A neutral nitrogen interstitial in trigonal CoAl5 (space group P3m1, #156) (48-atom simulation cell) was studied in GAM, where its DOS within ~0.4 eV of EF equals 0.473 states/eV per atom, its degree of spin polarisation around EF equals -26.16 %, its total magnetization of the cell equals 6.237 μ_B and its largest local spin magnetic moment μ_spin equals 0.975 μ_B. A substitutional yttrium atom in gold (1 out of 27) was studied in DFT-PBEsol, where its DOS within ~0.4 eV of EF equals 0.323 states/eV per atom.